DFT results

With SCAN, we obtain for HfMoN₂ [No. 164] (+2.25% uniaxial strain along [1-100], other dimensions held) a density of states within about 0.2 eV of the Fermi level of 0.337 states/eV per atom.

With PBE, we obtain for MoN₄NbTi₂ [No. 156] (+1% uniaxial strain along [1-100], other dimensions held) a density of states within about 0.2 eV of the Fermi level of 0.661 states/eV per atom, an energy relative to the unstrained cell of 1.368 meV/atom and a uniaxial stress, positive in tension of 4.566 GPa.